Computed values

1. Ir-Ag-Cu-Al compound IrAgCu2Al4 [P3m1]: PET-OMat-S (machine-learned potential) (remark: without LO-TO splitting) highest-frequency Γ mode without LO–TO splitting 351 cm^-1
2. Cu2ZrAs2 [P-3m1]: HSE06 hybrid DFT density of electronic states g(E) within roughly 0.2 eV on either side of the Fermi level 0.110 states/eV per atom, shear modulus (VRH average) 49.54 GPa, modulus of elasticity (Hill average) 129.7 GPa, elastic stiffness constant C11 200.7 GPa, elastic stiffness constant C12 74.10 GPa, elastic stiffness constant C13 71.75 GPa
3. Ag2Zn2AlGaTe6 [P1]: HSE06 hybrid DFT (remark: without LO-TO splitting) highest-frequency Γ mode without LO–TO splitting 329 cm^-1
4. AgScSO5 [C2/c]: DFT (PBEsol) minimum optical phonon frequency ω_min at the Γ point (imaginary modes negative) -61.74 cm^-1, mean high-frequency relative permittivity 3.749, long-wavelength refractive index n_∞ averaged over polarisation directions 1.936
5. calcium tin antimonide (CaSn2Sb) [P4/mmm]: HSE06 hybrid DFT atomic volume 27.0 A^3/atom
6. barium magnesium copper phosphide (BaMgCu2P2) [P-3m1]: AM05 (remark: doubtful: it includes the strain energy of another functional's geometry) E_f -0.61 eV atom⁻¹
7. strontium magnesium indium germanide (SrMg2InGe) [I4mm]: PET-OMAD-S (machine-learned potential) E_f -0.40 eV atom⁻¹
8. Nb-Ni compound NbNi2 [Immm]: LDA (VWN) density of electronic states g(E) within roughly 0.2 eV on either side of the Fermi level 0.735 states/eV per atom, ⟨v_F⟩ 3.612 10⁵ m/s
9. Ti-Ni compound TiNi2 [Fd-3m]: DFT (PBEsol) minimum optical phonon frequency ω_min at the Γ point (imaginary modes negative) -39.37 cm^-1
10. rutile SnO2, [110] axis strained uniaxially by -0.8%: DFT (PBEsol) minimum optical phonon frequency ω_min at the Γ point (imaginary modes negative) 99.53 cm^-1
11. Mo-Pt compound MoPt3 [P4/mmm]: BEEF-vdW atomic volume 15.7 A^3/atom
12. Hf3GeO8 [Pmmm]: BEEF-vdW theoretical bandgap energy 1.50 eV